DFT results

MACE-MPA-0 (machine-learned potential) predicts that Mo2CrWB16 (P-1) has an average volume per atom of 8.4 A^3/atom.